Relaxed structures from a DFT study of C substituting for Si at the coincidence interface of B20 CoSi(001) with Ta-terminated WC-type TaN(0001)

They can include metastable forms and reference structures, such as a clean host or a free molecule. Learned potentials proposed many of the starting structures, and made any amorphous part.

A periodic cell (CCo80N63Si79Ta84), relaxed in r2SCAN with the first 74 atoms held:
307
Lattice="8.7644 0 0 -4.3822 17.5288 0 -0.3116 -1.0505 22.454" pbc="T T T"
Co 3.882 3.992 0.503
Co -0.502 4.121 0.508
Co 3.947 8.681 0.545
Co -0.561 8.758 0.528
Si 7.466 1.862 0.631
Si 3.067 6.29 0.577
Si -1.336 6.476 0.585
Si 2.982 1.716 0.663
Si 3.086 10.933 0.671
Si -1.466 11.014 0.71
Co -0.606 13.179 0.732
Co -0.593 17.106 0.742
Co 4.016 17.264 0.721
Co 4.055 13.082 0.756
Si 3.081 15.164 0.82
Si 1.692 13.062 0.906
Si -1.637 15.138 0.925
Si 1.684 17.248 0.906
Si 1.688 8.6 0.998
Si 1.69 4.043 1.128
Si 6.053 4.155 1.085
Co 0.833 6.434 1.306
Co 5.19 6.435 1.349
Si 6.054 8.641 1.275
Co 0.816 10.894 1.315
Co 5.2 1.917 1.366
Co 0.803 1.946 1.489
Co 0.853 15.151 1.524
Si -2.711 17.23 1.525
Co 5.17 10.843 1.577
Si -2.705 12.961 1.594
Co -3.662 15.147 1.78
N -0.018 4.941 19.437
N -0.019 -0.039 19.543
N 2.909 -0.026 19.532
N 5.828 0.007 19.532
N 7.292 2.448 19.5
N 1.429 2.474 19.473
N 4.379 2.505 19.486
N 2.913 4.954 19.464
N 5.825 4.983 19.461
N -1.473 7.415 19.494
N 1.437 7.44 19.463
N 4.38 7.473 19.518
N 0.001 9.927 19.483
N 2.921 9.933 19.542
N -2.922 9.959 19.544
N -1.463 12.439 19.6
N 1.44 12.474 19.552
N 4.381 12.469 19.633
N -2.93 14.991 19.624
N 0.008 15.025 19.561
N 2.909 14.967 19.618
Ta -1.467 4.138 20.834
Ta 2.89 1.722 20.862
Ta 2.886 6.648 20.875
Ta -1.422 9.074 20.869
Ta 4.372 -0.806 21.004
Ta 7.263 -0.847 20.96
Ta 0.023 1.628 21.005
Ta 5.803 1.726 21.044
Ta 1.437 4.118 21.017
Ta 4.364 4.226 20.956
Ta 0.008 6.552 20.969
Ta 5.821 6.644 21.05
Ta 1.441 9.048 21.025
Ta 4.381 9.159 21.033
Ta 0.008 11.543 21.02
Ta 2.894 11.606 20.99
Ta -1.439 14.159 20.99
Ta 1.46 -0.855 21.132
Ta 1.414 14.095 21.057
Ta -2.907 11.592 21.153
Ta 4.412 14.145 21.185
Co -1.401 5.434 2.614
Co 2.993 5.398 2.643
Co 7.342 0.992 2.731
Si 3.888 3.238 2.727
Si -0.532 3.274 2.729
Si -0.493 7.73 2.709
Si 3.856 7.707 2.717
Co 2.945 9.842 2.705
Co -1.388 9.892 2.745
Co 3.026 1.008 2.818
Si -0.466 12.103 2.869
Si 3.824 12.081 2.915
Co 2.94 14.161 2.884
Si -0.482 16.389 2.944
Co -1.385 14.208 2.981
Si 3.798 16.436 2.967
Si 0.851 5.483 3.453
Si 5.241 5.482 3.472
Si 0.839 9.897 3.531
Si 0.834 1.073 3.632
Si 5.247 1.05 3.578
Co 1.743 3.214 3.595
Co 6.115 3.211 3.576
Co 1.724 7.646 3.578
Co 6.118 7.65 3.573
Si 5.227 9.882 3.627
Si 0.851 14.222 3.711
Co -2.651 12.008 3.787
Co 1.71 12 3.785
Si -3.554 14.231 3.824
Co 1.716 16.347 3.807
Co -2.652 16.365 3.827
Co -0.465 4.167 4.825
Co 3.939 4.16 4.83
Si -1.335 6.317 4.867
Si 3.043 6.308 4.859
Co 3.907 8.547 4.884
Co -0.474 8.561 4.878
Co 3.937 -0.228 5.038
Co 8.291 -0.226 5.042
Si 3.047 1.91 4.971
Si 7.419 1.911 4.963
Si -1.329 10.687 5.047
Si 3.03 10.672 5.042
Co -0.466 12.913 5.085
Co 3.897 12.902 5.085
Si -1.338 15.061 5.161
Si 3.027 15.05 5.152
Si 1.663 4.117 5.677
Si 6.069 4.109 5.696
Co 0.78 6.364 5.728
Co 5.189 6.369 5.738
Si 1.654 8.501 5.742
Co 0.791 1.961 5.821
Co 5.217 1.959 5.819
Si 6.064 8.5 5.761
Si 1.654 -0.272 5.903
Co 0.781 10.722 5.913
Co 5.169 10.732 5.928
Si 1.668 12.852 5.945
Si 1.677 17.239 5.903
Si -2.712 12.858 5.955
Co -3.599 15.113 6.025
Co 0.803 15.096 6.002
Si 3.893 3.294 7.028
Co -1.383 5.418 6.973
Co 2.989 5.423 6.956
Co 2.997 1.06 7.123
Co 7.387 1.054 7.135
Si -0.514 3.29 7.13
Si 3.866 7.671 7.104
Si -0.555 7.618 7.198
Co -1.411 9.78 7.159
Co 2.959 9.78 7.151
Si -0.526 12.02 7.333
Co -1.412 14.185 7.295
Co 2.978 14.176 7.29
Si -0.507 16.437 7.289
Si 3.853 12.014 7.351
Si 3.866 16.454 7.376
Si 0.784 5.44 7.831
Co 1.724 3.267 7.886
Si 5.323 5.535 7.871
Co 1.677 7.59 7.928
Si 0.806 1.149 8.025
Si 5.277 1.16 7.994
Co 6.197 3.247 8.003
Co 6.093 7.61 7.982
Si 0.824 9.809 8.029
Si 5.245 9.825 8.048
Si 0.851 14.24 8.142
Co 1.713 11.936 8.169
Co -2.659 11.964 8.197
Si -3.563 14.255 8.158
Co -2.664 16.442 8.15
Co 1.76 16.398 8.187
Co 4.016 4.199 9.038
Si 3.019 6.28 9.164
Co 3.949 -0.107 9.331
Si 3.075 2.007 9.28
Co -0.501 8.548 9.339
Co 3.895 8.511 9.267
Co -0.503 4.176 9.368
Co 3.874 12.934 9.535
Co -0.488 12.951 9.486
Co 8.286 -0.078 9.581
Si -1.349 15.178 9.607
Si 3.015 10.568 9.677
Si -1.357 10.678 9.739
Si 3.016 15.111 9.846
Si 7.407 2.089 9.883
Si 2.069 4.165 9.946
Si 6.047 4.431 9.999
Co 0.953 6.122 9.976
Co 0.972 2.208 10.134
Co 5.097 2.227 10.127
Co 4.926 6.352 10.136
Si 1.698 8.26 10.095
Si 6.07 8.277 10.137
Si 6.015 -0.05 10.211
Si 1.798 0.031 10.168
Si -2.72 12.968 10.249
Co 0.828 10.516 10.308
Co 5.21 10.614 10.305
Si 1.635 12.795 10.253
Co 0.762 15.201 10.311
Co -3.508 15.263 10.329
C -0.323 5.23 10.903
Ta 4.324 4.158 12.098
Ta 2.848 6.663 12.132
Ta 2.892 1.599 12.161
Ta 4.338 9.139 12.218
Ta -1.448 9.238 12.222
Ta -1.458 14.175 12.248
Ta -0.033 1.528 12.275
Ta 5.83 1.585 12.326
Ta 1.371 4.142 12.281
Ta 7.3 4.053 12.261
Ta -0.044 6.737 12.306
Ta 5.858 6.661 12.304
Ta 2.931 11.649 12.262
Ta -0.001 11.76 12.311
Ta 4.36 14.081 12.331
Ta 2.927 16.569 12.286
Ta -0.019 16.684 12.274
Ta 1.466 9.255 12.389
Ta -2.937 11.66 12.443
Ta 1.482 14.178 12.419
Ta -2.973 16.598 12.435
N 1.436 2.436 13.694
N 4.352 2.46 13.671
N -0.056 5.003 13.737
N 2.894 4.978 13.655
N 5.816 4.953 13.681
N 1.455 7.496 13.743
N 4.379 7.475 13.697
N -0.02 -0.085 13.822
N 5.822 -0.083 13.772
N 2.9 -0.048 13.763
N 7.296 2.434 13.764
N -1.481 7.53 13.756
N -0.019 10.028 13.773
N 2.937 9.993 13.782
N 5.831 9.968 13.763
N -1.467 12.508 13.817
N 1.452 12.477 13.812
N -2.931 14.938 13.809
N -0.016 14.994 13.783
N 2.931 14.959 13.841
N 4.383 12.465 13.85
Ta 2.902 1.627 15.142
Ta 1.438 4.132 15.137
Ta 4.358 4.129 15.104
Ta 2.908 6.638 15.122
Ta -0.018 1.617 15.184
Ta 5.822 1.619 15.18
Ta 7.279 4.127 15.152
Ta 5.825 6.638 15.155
Ta -0.018 6.652 15.17
Ta 1.452 9.149 15.207
Ta 4.375 9.14 15.183
Ta -1.472 9.154 15.185
Ta 2.916 11.648 15.231
Ta -0.009 11.657 15.229
Ta -1.468 14.15 15.235
Ta -2.933 16.64 15.247
Ta 2.907 16.641 15.226
Ta -0.017 16.651 15.206
Ta -2.927 11.647 15.262
Ta 1.452 14.146 15.258
Ta 4.376 14.139 15.266
N 2.907 -0.043 16.649
N 1.444 2.463 16.602
N 4.363 2.467 16.594
N 7.285 2.452 16.615
N -0.013 4.963 16.591
N 2.905 4.964 16.572
N 5.818 4.966 16.584
N -1.479 7.467 16.613
N 1.451 7.468 16.608
N 4.369 7.469 16.606
N -0.008 9.976 16.647
N -0.014 -0.051 16.668
N 5.827 -0.044 16.654
N 2.919 9.974 16.656
N 5.829 9.971 16.66
N -1.47 12.482 16.697
N 1.456 12.477 16.688
N 4.375 12.477 16.712
N -2.931 14.975 16.709
N -0.013 14.985 16.686
N 2.917 14.976 16.704
Ta 2.906 1.633 18.045
Ta -1.481 4.128 18.023
Ta 1.446 4.131 18.042
Ta 4.366 4.138 18.03
Ta -0.014 6.624 18.047
Ta 2.91 6.629 18.03
Ta -0.017 1.624 18.077
Ta 5.825 1.634 18.079
Ta 5.825 6.633 18.062
Ta -1.473 9.127 18.066
Ta 1.456 9.13 18.086
Ta 4.375 9.135 18.098
Ta -0.007 11.637 18.119
Ta 2.917 11.637 18.131
Ta -1.467 14.147 18.148
Ta 1.452 14.148 18.146
Ta -2.935 16.652 18.145
Ta -0.012 16.664 18.109
Ta 2.908 16.652 18.118
Ta -2.929 11.64 18.163
Ta 4.375 14.143 18.187

A periodic cell (CCo80N63Si79Ta84), relaxed in r2SCAN with the first 74 atoms held:
307
Lattice="8.7644 0 0 -4.3822 17.5288 0 -0.3116 -1.0505 22.454" pbc="T T T"
Co 3.882 3.992 0.503
Co -0.502 4.121 0.508
Co 3.947 8.681 0.545
Co -0.561 8.758 0.528
Si 7.466 1.862 0.631
Si 3.067 6.29 0.577
Si -1.336 6.476 0.585
Si 2.982 1.716 0.663
Si 3.086 10.933 0.671
Si -1.466 11.014 0.71
Co -0.606 13.179 0.732
Co -0.593 17.106 0.742
Co 4.016 17.264 0.721
Co 4.055 13.082 0.756
Si 3.081 15.164 0.82
Si 1.692 13.062 0.906
Si -1.637 15.138 0.925
Si 1.684 17.248 0.906
Si 1.688 8.6 0.998
Si 1.69 4.043 1.128
Si 6.053 4.155 1.085
Co 0.833 6.434 1.306
Co 5.19 6.435 1.349
Si 6.054 8.641 1.275
Co 0.816 10.894 1.315
Co 5.2 1.917 1.366
Co 0.803 1.946 1.489
Co 0.853 15.151 1.524
Si -2.711 17.23 1.525
Co 5.17 10.843 1.577
Si -2.705 12.961 1.594
Co -3.662 15.147 1.78
N -0.018 4.941 19.437
N -0.019 -0.039 19.543
N 2.909 -0.026 19.532
N 5.828 0.007 19.532
N 7.292 2.448 19.5
N 1.429 2.474 19.473
N 4.379 2.505 19.486
N 2.913 4.954 19.464
N 5.825 4.983 19.461
N -1.473 7.415 19.494
N 1.437 7.44 19.463
N 4.38 7.473 19.518
N 0.001 9.927 19.483
N 2.921 9.933 19.542
N -2.922 9.959 19.544
N -1.463 12.439 19.6
N 1.44 12.474 19.552
N 4.381 12.469 19.633
N -2.93 14.991 19.624
N 0.008 15.025 19.561
N 2.909 14.967 19.618
Ta -1.467 4.138 20.834
Ta 2.89 1.722 20.862
Ta 2.886 6.648 20.875
Ta -1.422 9.074 20.869
Ta 4.372 -0.806 21.004
Ta 7.263 -0.847 20.96
Ta 0.023 1.628 21.005
Ta 5.803 1.726 21.044
Ta 1.437 4.118 21.017
Ta 4.364 4.226 20.956
Ta 0.008 6.552 20.969
Ta 5.821 6.644 21.05
Ta 1.441 9.048 21.025
Ta 4.381 9.159 21.033
Ta 0.008 11.543 21.02
Ta 2.894 11.606 20.99
Ta -1.439 14.159 20.99
Ta 1.46 -0.855 21.132
Ta 1.414 14.095 21.057
Ta -2.907 11.592 21.153
Ta 4.412 14.145 21.185
Co -1.404 5.449 2.62
Co 7.339 1.018 2.741
Si -0.532 3.294 2.74
Si 3.886 3.258 2.739
Co 2.989 5.413 2.651
Si -0.497 7.745 2.707
Si 3.855 7.72 2.714
Co -1.391 9.91 2.743
Co 2.943 9.86 2.703
Co 3.017 1.032 2.825
Si -0.47 12.129 2.865
Si 3.827 12.107 2.908
Co 2.936 14.188 2.888
Si -0.484 16.417 2.948
Co -1.391 14.234 2.98
Si 3.802 16.463 2.967
Si 0.846 5.51 3.465
Si 5.238 5.507 3.481
Si 0.836 9.931 3.523
Si 0.831 1.115 3.646
Si 5.242 1.093 3.591
Co 6.109 3.248 3.592
Co 1.734 3.251 3.612
Co 1.718 7.673 3.572
Co 6.116 7.673 3.575
Si 5.23 9.909 3.622
Si 0.845 14.268 3.712
Co -2.656 12.045 3.783
Co 1.704 12.047 3.765
Si -3.553 14.27 3.827
Co -2.658 16.41 3.832
Co 1.711 16.397 3.808
Co -0.478 4.214 4.847
Co 3.931 4.204 4.851
Si 3.036 6.349 4.867
Si -1.342 6.354 4.886
Co -0.488 8.604 4.871
Co 3.911 8.583 4.87
Co 3.922 -0.168 5.045
Co 8.283 -0.164 5.043
Si 3.039 1.966 4.989
Si 7.413 1.971 4.985
Si -1.337 10.734 5.039
Si 3.031 10.722 5.008
Co 3.898 12.949 5.074
Co -0.478 12.966 5.073
Si 3.024 15.107 5.138
Si -1.344 15.116 5.16
Si 1.651 4.185 5.702
Si 6.07 4.168 5.723
Co 0.772 6.417 5.742
Co 5.185 6.424 5.742
Si 1.65 8.559 5.711
Co 0.782 2.044 5.848
Co 5.199 2.025 5.841
Si 6.06 8.557 5.763
Si 1.648 -0.197 5.91
Si 6.051 -0.216 5.907
Co 0.775 10.788 5.876
Co 5.162 10.793 5.897
Si 1.661 12.922 5.916
Si -2.72 12.918 5.959
Co -3.607 15.187 6.013
Co 0.789 15.175 5.995
Co -1.385 5.502 7.032
Co 2.981 5.501 6.989
Si 3.874 3.362 7.073
Si 3.882 7.757 7.109
Co 2.951 9.842 7.082
Co 2.973 1.143 7.161
Co 7.371 1.142 7.157
Si -0.519 3.382 7.202
Si -0.544 7.736 7.171
Co -1.417 9.853 7.152
Si -0.533 12.096 7.328
Co -1.41 14.259 7.295
Co 2.961 14.257 7.254
Si -0.522 16.516 7.308
Si 3.833 12.052 7.376
Si 3.851 16.533 7.366
Si 5.273 5.583 7.849
Co 1.71 3.381 7.939
Si 0.801 5.564 7.902
Co 1.684 7.691 7.888
Si 0.798 1.247 8.046
Si 5.252 1.224 8.02
Co 6.159 3.324 8.033
Co 6.112 7.676 8.039
Si 0.829 9.947 7.998
Si 5.212 9.941 8.013
Co 1.683 12.084 8.096
Si 0.832 14.311 8.129
Si -3.544 14.356 8.127
Co -2.648 12.031 8.198
Co -2.673 16.528 8.164
Co 1.735 16.477 8.181
Co 3.97 4.307 9.092
Si 3.034 6.426 9.195
Co 3.915 8.685 9.3
Co 3.904 -0.028 9.375
Si 3.035 2.125 9.358
Co -0.485 4.358 9.428
Co -0.506 8.656 9.414
Co 3.902 13.125 9.425
Co 8.254 0.019 9.542
Co -0.482 13.005 9.534
Si -1.355 15.248 9.635
Si -1.365 6.474 9.847
Si 3.014 15.204 9.802
Si 7.397 2.198 9.908
Si 1.768 8.545 9.901
Si -1.356 10.801 9.917
Si 1.952 4.388 9.972
Si 6.011 4.414 10.059
Co 0.964 6.465 10.131
Co 5.005 6.466 10.086
Si 5.998 8.542 10.145
Si 5.999 -0.008 10.215
Si 1.722 0.113 10.191
Co 0.927 2.332 10.181
Co 5.078 2.262 10.161
Co 1.012 10.695 10.204
Co 5.067 10.779 10.247
Si 1.735 12.893 10.18
Si -2.772 13.025 10.242
Co 0.772 15.229 10.318
Co -3.52 15.345 10.333
C 2.932 9.911 10.692
Ta 4.349 4.123 12.133
Ta 2.901 6.533 12.15
Ta 2.909 1.572 12.174
Ta 4.322 9.063 12.213
Ta 2.912 11.579 12.208
Ta -1.445 14.143 12.237
Ta -0.018 1.489 12.274
Ta 5.847 1.566 12.345
Ta 7.31 4.013 12.257
Ta 1.373 4.089 12.319
Ta -0.063 6.587 12.309
Ta 5.88 6.592 12.291
Ta 1.458 9.11 12.333
Ta -1.445 9.166 12.271
Ta 0.017 11.677 12.286
Ta 4.346 14.053 12.306
Ta 2.932 16.552 12.271
Ta -0.006 16.656 12.287
Ta -2.927 11.611 12.404
Ta 1.48 14.15 12.413
Ta -2.954 16.566 12.441
N 1.445 2.389 13.713
N 4.36 2.427 13.691
N 2.901 4.935 13.683
N 5.823 4.91 13.694
N 1.437 7.422 13.727
N 4.373 7.429 13.705
N 2.924 9.939 13.728
N -0.008 -0.119 13.823
N 2.911 -0.079 13.774
N 5.83 -0.109 13.776
N 7.302 2.407 13.767
N -0.039 4.942 13.764
N -1.474 7.471 13.756
N 5.833 9.931 13.761
N -0.005 9.981 13.761
N 1.453 12.439 13.789
N 4.383 12.427 13.81
N -1.462 12.473 13.783
N -2.929 14.905 13.801
N 2.932 14.931 13.824
N -0.015 14.964 13.782
Ta 4.364 4.1 15.12
Ta 2.909 6.609 15.128
Ta -0.012 1.588 15.19
Ta 2.91 1.598 15.153
Ta 5.828 1.591 15.189
Ta 1.444 4.098 15.156
Ta 7.285 4.097 15.159
Ta -0.017 6.615 15.173
Ta 5.825 6.609 15.159
Ta -1.471 9.12 15.184
Ta 1.451 9.113 15.183
Ta 4.373 9.109 15.173
Ta -2.927 11.617 15.24
Ta -0.005 11.625 15.211
Ta 2.917 11.615 15.204
Ta -1.465 14.118 15.224
Ta 1.455 14.115 15.248
Ta 4.377 14.107 15.248
Ta -2.928 16.611 15.249
Ta -0.012 16.622 15.211
Ta 2.912 16.614 15.223
N 1.447 2.439 16.612
N 4.368 2.446 16.603
N 7.29 2.432 16.621
N -0.011 4.94 16.601
N 2.908 4.944 16.583
N 5.822 4.946 16.591
N -1.479 7.447 16.615
N 1.451 7.449 16.605
N 4.37 7.451 16.606
N -0.004 9.954 16.637
N 2.917 9.952 16.64
N -0.011 -0.073 16.67
N 2.91 -0.065 16.654
N 5.832 -0.065 16.656
N 5.829 9.953 16.651
N -1.469 12.459 16.683
N 1.457 12.454 16.674
N 4.375 12.455 16.696
N -2.931 14.951 16.703
N -0.01 14.962 16.68
N 2.919 14.954 16.697
Ta 2.909 1.62 18.049
Ta -1.479 4.117 18.028
Ta 1.448 4.121 18.048
Ta 4.368 4.128 18.036
Ta -0.013 6.615 18.048
Ta 2.911 6.62 18.032
Ta -0.016 1.611 18.08
Ta 5.828 1.623 18.082
Ta 5.826 6.624 18.064
Ta -1.472 9.118 18.064
Ta 1.456 9.121 18.079
Ta 4.375 9.126 18.093
Ta -0.006 11.626 18.111
Ta 2.917 11.625 18.12
Ta -1.466 14.133 18.143
Ta 1.453 14.135 18.14
Ta -2.933 16.639 18.145
Ta 2.91 16.639 18.117
Ta -0.01 16.652 18.11
Ta -2.929 11.63 18.155
Ta 4.376 14.13 18.181

A periodic cell (CCo80N63Si79Ta84), relaxed in r2SCAN with the first 74 atoms held:
307
Lattice="8.7644 0 0 -4.3822 17.5288 0 -0.3116 -1.0505 22.454" pbc="T T T"
Co 3.882 3.992 0.503
Co -0.502 4.121 0.508
Co 3.947 8.681 0.545
Co -0.561 8.758 0.528
Si 7.466 1.862 0.631
Si 3.067 6.29 0.577
Si -1.336 6.476 0.585
Si 2.982 1.716 0.663
Si 3.086 10.933 0.671
Si -1.466 11.014 0.71
Co -0.606 13.179 0.732
Co -0.593 17.106 0.742
Co 4.016 17.264 0.721
Co 4.055 13.082 0.756
Si 3.081 15.164 0.82
Si 1.692 13.062 0.906
Si -1.637 15.138 0.925
Si 1.684 17.248 0.906
Si 1.688 8.6 0.998
Si 1.69 4.043 1.128
Si 6.053 4.155 1.085
Co 0.833 6.434 1.306
Co 5.19 6.435 1.349
Si 6.054 8.641 1.275
Co 0.816 10.894 1.315
Co 5.2 1.917 1.366
Co 0.803 1.946 1.489
Co 0.853 15.151 1.524
Si -2.711 17.23 1.525
Co 5.17 10.843 1.577
Si -2.705 12.961 1.594
Co -3.662 15.147 1.78
N -0.018 4.941 19.437
N -0.019 -0.039 19.543
N 2.909 -0.026 19.532
N 5.828 0.007 19.532
N 7.292 2.448 19.5
N 1.429 2.474 19.473
N 4.379 2.505 19.486
N 2.913 4.954 19.464
N 5.825 4.983 19.461
N -1.473 7.415 19.494
N 1.437 7.44 19.463
N 4.38 7.473 19.518
N 0.001 9.927 19.483
N 2.921 9.933 19.542
N -2.922 9.959 19.544
N -1.463 12.439 19.6
N 1.44 12.474 19.552
N 4.381 12.469 19.633
N -2.93 14.991 19.624
N 0.008 15.025 19.561
N 2.909 14.967 19.618
Ta -1.467 4.138 20.834
Ta 2.89 1.722 20.862
Ta 2.886 6.648 20.875
Ta -1.422 9.074 20.869
Ta 4.372 -0.806 21.004
Ta 7.263 -0.847 20.96
Ta 0.023 1.628 21.005
Ta 5.803 1.726 21.044
Ta 1.437 4.118 21.017
Ta 4.364 4.226 20.956
Ta 0.008 6.552 20.969
Ta 5.821 6.644 21.05
Ta 1.441 9.048 21.025
Ta 4.381 9.159 21.033
Ta 0.008 11.543 21.02
Ta 2.894 11.606 20.99
Ta -1.439 14.159 20.99
Ta 1.46 -0.855 21.132
Ta 1.414 14.095 21.057
Ta -2.907 11.592 21.153
Ta 4.412 14.145 21.185
Co -1.415 5.427 2.618
Co 2.985 5.39 2.649
Co 7.331 0.986 2.731
Si 3.878 3.231 2.737
Si -0.546 3.266 2.735
Si -0.503 7.718 2.714
Si 3.848 7.695 2.724
Co 2.941 9.83 2.706
Co -1.394 9.882 2.748
Co 3.016 1.004 2.822
Si -0.473 12.092 2.869
Si 3.818 12.071 2.914
Co 2.936 14.154 2.882
Si -0.488 16.382 2.944
Co -1.389 14.201 2.98
Si 3.792 16.432 2.969
Si 0.834 5.469 3.459
Si 5.224 5.465 3.483
Si 0.832 9.88 3.535
Si 5.235 1.043 3.583
Si 0.821 1.066 3.636
Co 1.73 3.208 3.599
Co 6.1 3.198 3.588
Co 1.717 7.63 3.586
Co 6.105 7.632 3.581
Si 5.218 9.863 3.629
Si 0.846 14.209 3.708
Co -2.658 11.992 3.786
Co 1.704 11.982 3.783
Si -3.562 14.22 3.82
Co 1.711 16.339 3.811
Co -2.659 16.357 3.826
Co -0.499 4.15 4.838
Co 3.915 4.139 4.856
Si -1.364 6.296 4.882
Si 3.025 6.285 4.88
Co -0.494 8.545 4.886
Co 3.898 8.527 4.901
Co 8.269 -0.231 5.048
Si 3.025 1.898 4.986
Si 7.389 1.891 4.985
Si 3.02 10.652 5.046
Co -0.45 17.29 5.037
Si -1.344 10.666 5.055
Co -0.473 12.891 5.08
Co 3.89 12.884 5.083
Si 3.021 15.038 5.149
Si -1.349 15.041 5.155
Si 1.635 4.105 5.679
Si 6.034 4.078 5.72
Co 0.76 6.348 5.725
Co 0.759 1.933 5.824
Co 5.189 1.939 5.842
Co 5.162 6.342 5.763
Si 1.644 8.48 5.751
Si 6.047 8.47 5.782
Co 0.773 10.696 5.918
Co 5.157 10.704 5.93
Si -2.725 12.835 5.949
Si 1.66 12.828 5.941
Si -2.748 17.243 5.898
Si 1.668 17.222 5.921
Co -3.611 15.095 6.017
Co 0.795 15.071 5.993
Co -1.439 5.406 7.002
Co 2.957 5.4 7.002
Co 2.949 1.03 7.12
Si 3.821 3.223 7.111
Si -0.579 3.262 7.136
Si 3.846 7.632 7.136
Co 7.358 1.033 7.19
Si -0.565 7.625 7.176
Co -1.422 9.755 7.181
Co 2.951 9.753 7.159
Si -0.534 11.993 7.328
Si 3.844 11.996 7.348
Co -1.422 14.148 7.281
Co 2.973 14.155 7.275
Si -0.53 16.404 7.257
Si 3.873 16.452 7.388
Co 1.647 3.246 7.822
Si 0.731 5.446 7.812
Si 5.229 5.438 7.87
Si 5.176 1.116 8.014
Co 6.106 3.17 8.03
Co 6.102 7.531 8.046
Co 1.653 7.567 7.951
Si 0.802 9.777 8.04
Si 5.227 9.806 8.041
Si 0.834 1.141 8.069
Si -3.574 14.236 8.147
Si 0.847 14.211 8.129
Co -2.674 16.409 8.131
Co -2.666 11.945 8.197
Co 1.704 11.912 8.166
Co 1.78 16.348 8.191
Co 3.865 4.157 9.14
Co 3.961 -0.26 9.286
Co -0.559 4.163 9.315
Si 3 6.285 9.279
Co 3.892 8.491 9.288
Co -0.517 8.457 9.417
Co -0.494 12.925 9.478
Co 3.87 12.927 9.525
Si -1.352 15.131 9.578
Co 8.319 -0.058 9.659
Si 1.75 4.25 9.722
Si 3.008 10.574 9.668
Si -1.361 10.668 9.731
Si 7.404 2.077 9.904
Si -1.406 6.275 9.888
Si 3.022 15.103 9.863
Si 5.966 4.179 10.037
Si 1.932 0.044 10.1
Co 0.869 6.176 10.061
Co 5.027 6.286 10.102
Si 1.723 8.287 10.116
Si 5.982 -0.08 10.194
Co 4.735 2.076 10.164
Co 1.146 2.177 10.19
Si 5.981 8.393 10.165
Si 1.633 12.796 10.249
Si -2.727 12.969 10.247
Co 0.816 10.505 10.299
Co 5.194 10.635 10.301
Co 0.758 15.159 10.297
Co -3.498 15.266 10.32
C 2.979 3.075 10.642
Ta 4.351 4.151 12.123
Ta 2.914 6.689 12.138
Ta 2.866 1.573 12.226
Ta 7.338 4.095 12.224
Ta 1.455 4.161 12.238
Ta -1.437 9.263 12.225
Ta -1.454 14.185 12.243
Ta -0.036 1.555 12.266
Ta 5.851 1.614 12.28
Ta -0.006 6.721 12.267
Ta 5.88 6.698 12.308
Ta 4.347 9.172 12.259
Ta 2.932 11.658 12.261
Ta 0.004 11.768 12.312
Ta 4.358 14.094 12.325
Ta 2.921 16.592 12.285
Ta -0.031 16.702 12.251
Ta 1.477 9.261 12.403
Ta -2.935 11.68 12.447
Ta 1.479 14.191 12.416
Ta -2.986 16.617 12.401
N 2.922 4.988 13.65
N 5.823 -0.055 13.75
N 1.447 2.445 13.696
N 4.366 2.471 13.674
N 7.308 2.47 13.73
N -0.002 5.011 13.695
N 5.847 4.972 13.661
N -1.459 7.536 13.739
N 1.461 7.503 13.731
N 4.389 7.492 13.726
N -0.023 -0.064 13.81
N 2.898 -0.062 13.778
N -0.015 10.039 13.777
N 2.94 10.007 13.794
N 5.838 9.982 13.772
N -1.463 12.52 13.817
N 1.455 12.487 13.812
N -2.933 14.958 13.796
N -0.014 15.005 13.775
N 2.931 14.973 13.836
N 4.385 12.478 13.85
Ta 1.451 4.14 15.125
Ta 4.377 4.14 15.105
Ta 7.299 4.141 15.131
Ta 2.921 6.649 15.125
Ta -0.012 1.631 15.177
Ta 2.911 1.631 15.15
Ta 5.829 1.632 15.165
Ta 5.84 6.649 15.156
Ta -0.002 6.657 15.151
Ta -1.463 9.16 15.184
Ta 1.459 9.157 15.21
Ta 4.382 9.15 15.195
Ta -0.005 11.667 15.23
Ta 2.92 11.659 15.234
Ta -1.466 14.161 15.23
Ta -2.934 16.649 15.238
Ta -0.013 16.66 15.198
Ta 2.908 16.656 15.219
Ta -2.923 11.658 15.264
Ta 1.454 14.157 15.255
Ta 4.376 14.152 15.261
N 2.91 -0.039 16.647
N 5.83 -0.034 16.647
N 1.449 2.47 16.597
N 4.373 2.473 16.59
N 7.291 2.462 16.604
N -0.004 4.968 16.58
N 2.914 4.969 16.569
N 5.831 4.971 16.578
N -1.469 7.471 16.609
N 1.457 7.471 16.605
N 4.377 7.474 16.61
N -0.004 9.982 16.648
N -0.012 -0.043 16.663
N 2.922 9.981 16.659
N 5.835 9.978 16.662
N -1.467 12.489 16.696
N 1.457 12.485 16.688
N 4.377 12.486 16.712
N -2.93 14.983 16.705
N -0.011 14.993 16.682
N 2.918 14.984 16.701
Ta 2.909 1.636 18.044
Ta -1.476 4.131 18.017
Ta 1.45 4.134 18.038
Ta 4.371 4.141 18.029
Ta -0.009 6.626 18.042
Ta 2.914 6.631 18.031
Ta -0.015 1.628 18.073
Ta 5.829 1.638 18.074
Ta 5.83 6.635 18.062
Ta -1.469 9.13 18.066
Ta 1.458 9.133 18.087
Ta 4.379 9.138 18.101
Ta -0.005 11.641 18.119
Ta 2.919 11.641 18.131
Ta -1.466 14.151 18.146
Ta 1.453 14.152 18.144
Ta -2.934 16.656 18.142
Ta -0.01 16.668 18.107
Ta 2.909 16.657 18.115
Ta -2.928 11.644 18.164
Ta 4.376 14.148 18.185
